Boltzmann equation in r2SCAN gives Ca3Al2Si2Te2 (space group R-3m) (temperature: 300) a mean fractional phonon linewidth ⟨Γ/ω⟩ at T = 300 K from r²SCAN of 1.0 % and a proportion of κL due to wave-like phonon tunnelling at 300 K (Boltzmann equation, r2SCAN) of 3.13 %.